Calculated properties

Q: What does r2SCAN+rVV10 give for a single Cu adatom at a close-packed Cu(100) step with In occupying half of the edge sites in alternation (remark: the adatom is metastable, as it's lower once it enters or rearranges the surface; the added element's arrangement is assumed)?
A: The closest Cu contact distance at the base of the step is 2.38 Å, the Bader atomic charge at the step foot is 0.00 e and the absolute Hirshfeld spin moment at the foot of the step is 0.00 μ_B.